A neutral Ni vacancy defect (next to 4 Al, 3 Ni and 4 Ta) in Ta2NbNi3Al6 in Cm (supercell of 36 atoms) was studied in PBEsol, where its near-Fermi-level density of states (DOS, window half-width ≈ 0.4 eV) equals 0.668 states/eV per atom.